First-principles data

GeAsP [Pmc2₁] was studied in DFT-r2SCAN, where its effective mass of electrons equals 0.56 m_0.

chalcopyrite CdGeP2 [I-42d] was studied in r²SCAN+rVV10, where its effective mass of electrons equals 0.12 m_0.